{"compound": "Au5Bi4Cu", "space_group": "I4, No. 79", "system": "(110)-oriented surface, d_slab = 12.1 Å", "method": "MACE-MPA-0 (machine-learned potential)", "E_surf [J/m2]": 0.3}
{"compound": "Ag4Cu3", "space_group": "R3m, No. 160", "method": "r²SCAN", "N(E) within ~0.4 eV of E_F [states/eV per atom]": 0.258}
{"compound": "CdO2Zn", "space_group": "Pna2_1, No. 33", "system": "(100)-oriented surface, d_slab = 11.8 Å", "method": "r²SCAN+rVV10", "electron affinity (EA) [eV]": 5.0}
{"compound": "CdS", "space_group": "R3m", "system": "(11-20) surface, 4.1 Å film", "method": "HSE", "theoretical bandgap [eV]": 3.2, "lab value": "bulk CdS (phase not stated): band gap 2.4 eV (direct, bulk)"}
{"compound": "Br6IK", "space_group": "P-1, No. 2", "system": "O_i (q = 0), 24-atom cell, chemical potentials of the pure elements", "method": "r²SCAN", "ΔE_f [eV]": 0.5}
{"compound": "F5KZr", "space_group": "Immm, No. 71", "system": "(100)-oriented surface, d_slab = 10.4 Å", "method": "GGA-PBEsol", "ionisation energy [eV]": 7.9}
{"compound": "Ag5Au3", "space_group": "I-4m2, No. 119", "system": "(100)-oriented surface, d_slab = 6.1 Å", "method": "HISS", "N(E) within ~0.2 eV of E_F [states/eV per atom]": 0.293}
{"compound": "Al5CoPd4", "space_group": "P4/mmm, No. 123", "system": "(101)-oriented surface, d_slab = 8.7 Å", "method": "HSE", "remark": "doubtful: it includes the strain energy of another functional's geometry", "E_surf [J/m2]": 2.0}
{"compound": "AgLa8Sn2", "space_group": "C2/m, No. 12", "method": "HSE", "N(E) within ~0.4 eV of E_F [states/eV per atom]": 0.865}
{"compound": "Hf2MoPtSi2", "space_group": "Pmc2_1, No. 26", "system": "(010)-oriented surface, d_slab = 15.4 Å", "method": "r²SCAN", "N(E) within ~0.2 eV of E_F [states/eV per atom]": 0.707}
{"compound": "N5Nb2TiZr2", "space_group": "I4mm, No. 107", "method": "r²SCAN", "formation enthalpy [eV per atom]": -1.6}
{"compound": "Ni2Sc2Zn", "space_group": "Immm, No. 71", "system": "(010)-oriented surface, d_slab = 5.1 Å", "method": "r²SCAN+rVV10", "N(E) within ~0.2 eV of E_F [states/eV per atom]": 0.963}
{"compound": "Ag4Ge2HgS7", "space_group": "Cc, No. 9", "system": "Bi_S (site 2 of 7), 1 out of 14", "method": "GGA-PBEsol", "remark": "doubtful", "total spin moment m_s of the cell [μ_B]": 0.222, "largest local magnetic moment (spin contribution) [μ_B]": 0.045}
{"compound": "Sr4Zn2Sb3P", "space_group": "Cm", "method": "MACE-MPA-0 (machine-learned potential)", "Hill shear modulus [GPa]": 18.39, "isotropic Young's modulus in the Voigt–Reuss–Hill (VRH) scheme [GPa]": 47.37, "highest zone-center phonon frequency of the computed cell [cm⁻¹]": 222.1, "mixing enthalpy with respect to Ibam Sr2ZnSb2 and Ibam Sr2ZnP2 [meV per atom]": 21.13, "VRH Poisson's ratio": 0.288, "polycrystalline P-wave velocity [km/s]": 3.606}
{"compound": "CoNb3Ru2Si3", "space_group": "Amm2, No. 38", "method": "GGA-PBEsol", "formation enthalpy [eV per atom]": -0.7}
{"compound": "AlMg2S8Ti3", "space_group": "R-3m, No. 166", "system": "Mg_Ti (q = 0), 28 atoms/cell", "method": "r²SCAN+D3(BJ)", "N(E) within ~0.4 eV of E_F [states/eV per atom]": 0.317, "spin polarization near the Fermi level [%]": 91.63, "total spin moment m_s of the cell [μ_B]": 4, "largest local magnetic moment (spin contribution) [μ_B]": 0.741}
{"compound": "As2CsNaPt", "space_group": "C2/c, No. 15", "system": "V_Cs (q = 0), 30 atoms/cell", "method": "HSE", "theoretical maximum gap around the Fermi energy [eV]": 1.381, "theoretical E_gap (HOMO-LUMO) [eV]": 0.000}
{"compound": "Zr4NiCu", "space_group": "I422", "method": "MGGAC", "N(E) within ~0.2 eV of E_F [states/eV per atom]": 0.982}
{"compound": "F4Pd", "space_group": "Fdd2, No. 43", "method": "PBEsol+DMFT", "largest long-lived d-shell local moment in the paramagnetic state [μ_B]": 0.020, "instantaneous d-shell moment (maximum over sites) [μ_B]": 1.037}
{"compound": "Au5Cr3", "space_group": "Cmmm, No. 65", "method": "r²SCAN+rVV10", "remark": "not the ground state", "V/N [Å³/atom]": 17}
{"compound": "CdClO2Sb", "space_group": "P2_1/m, No. 11", "system": "(010)-oriented surface, d_slab = 12.0 Å", "method": "HISS+SOC", "remark": "doubtful: it includes the strain energy of another functional's geometry", "E_surf [J/m2]": 0.5}
{"compound": "RbSb", "space_group": "P212121", "method": "HSE", "theoretical maximum gap around the Fermi energy [eV]": 1.093, "theoretical E_gap (HOMO-LUMO) [eV]": 1.093, "lab value": "band gap 0.88 eV"}
{"compound": "O4TiV", "space_group": "P2_1/m, No. 11", "system": "(010)-oriented surface, d_slab = 11.0 Å", "method": "HISS", "net magnetic moment μ [μ_B/atom]": 0.2}
{"compound": "Sr3Ca3Sn2Si", "space_group": "P-62c", "method": "vdW-DF-C09", "remark": "doubtful: it includes the strain energy of another functional's geometry", "formation enthalpy [eV per atom]": -0.7}